Computed values

- 4H-SiC in P63mc, Cl on C's site next to P on Si's site, 4H polytype, charge +1, spin 1/2, on the hexagonal site of C and the hexagonal site of Si, about Cs symmetry: HSE06 sum of C atomic spin populations 0.27 electrons, sum of Cl atomic spin populations 0.02 electrons, sum of P atomic spin populations 0.00 electrons, sum of Si atomic spin populations 0.71 electrons
- o-HfO2 in Pca2_1, carbon-zirconium pair (CO–ZrHf), charge state +1, total spin 1/2, O site with CN = 4 (avg. O–Hf 2.18 Å), point group ≈ C1: DD-PBE0 on HSE06 geometries (remark: the electron may be partly the host's own) sum of C atomic spin populations 0.64 electrons, sum of Hf atomic spin populations 0.11 electrons, sum of O atomic spin populations 0.25 electrons, sum of Zr atomic spin populations 0.00 electrons